{"formula": "VSiSb", "sg": "P4/nmm", "case": "(100) surface, 8.8 Å film", "xc": "r²SCAN", "work function [eV]": 4.38}